Q: What does DFT (r2SCAN) give for the (110) facet of BaCuTe2 (P4/nmm)?
A: The WF is 4.8 eV.

Task: estimate the DFT (r2SCAN) result for the (101) facet of dihafnium nitride (Pnnm).
Answer: WF 3.2 eV

Task: estimate the DFT (r2SCAN) result for the (01-14) facet of Mg5NbRh6 (P-3m1).
Answer: WF 4.3 eV

Q: What does DFT (r2SCAN) give for the (130) facet of YPdAu (Cmcm)?
A: The WF is 3.7 eV.

Task: estimate the DFT (r2SCAN) result for the (11-26) facet of Ba3Ru2O9 (R-3c).
Answer: WF 4.9 eV

Task: estimate the r2SCAN+rVV10 result for the (010) facet of CrB-type scandium monosilicide.
Answer: WF 2.7 eV

Q: What does DFT (r2SCAN) give for the (001) surface of YHgCd2 (Cmcm)?
A: The WF is 3.8 eV.

Task: estimate the DFT (r2SCAN) result for the (0001) facet of LiPdSb (P63/mmc).
Answer: WF 3.5 eV

Q: What does DFT (r2SCAN) give for the (11-26) surface of PrMg2Ni9 (R-3m)?
A: The WF is 3.9 eV.

Task: estimate the DFT (r2SCAN) result for the (010) facet of ZrCuSi (Pnma).
Answer: WF 4.2 eV

Task: estimate the DFT (r2SCAN) result for the (211) facet of A15 Ti3Ir.
Answer: WF 3.8 eV

Q: What does DFT (r2SCAN) give for the (211) facet of calcium tetraboride (P4/mbm)?
A: The WF is 4.0 eV.

Q: What does DFT (r2SCAN) give for the (310) facet of cubic antiperovskite Ni3ZnN (spin polarisation off)?
A: The WF is 4.8 eV.

Task: estimate the DFT (r2SCAN) result for the (20-1) facet of Fe4Co5Ge (C2/m).
Answer: WF 4.3 eV

Task: estimate the DFT (r2SCAN) result for the (102) surface of TiRhSi (Pnma).
Answer: WF 4.0 eV

Task: estimate the r2SCAN+rVV10 result for the (111) facet of Nb5Si2As (I4/mcm).
Answer: WF 4.1 eV

Task: estimate the DFT (r2SCAN) result for the (21-31) facet of BaPt5 (P6/mmm).
Answer: WF 4.3 eV

Q: What does DFT (r2SCAN) give for the (001) facet of HoRh3As2 (C2/m)?
A: The WF is 3.4 eV.

Q: What does DFT (r2SCAN) give for the (11-22) facet of EuGe2-type strontium digermanide?
A: The WF is 3.1 eV.

Q: What does r2SCAN+rVV10 give for the (101) facet of cherepanovite (rhodium monoarsenide)?
A: The WF is 5.2 eV.

Q: What does DFT (r2SCAN) give for the (103) facet of LaNi2ZnAl4 (Immm) (spin polarisation off)?
A: The WF is 4.0 eV.

Task: estimate the DFT (r2SCAN) result for the (101) facet of NaMoN2 (Pbca).
Answer: WF 3.0 eV

Q: What does DFT (r2SCAN) give for the (10-1) facet of MnFeSi2 (P21)?
A: The WF is 4.9 eV.

Task: estimate the DFT (r2SCAN) result for the (010) facet of W2NiB2 (Immm) (spin polarisation off).
Answer: WF 5.1 eV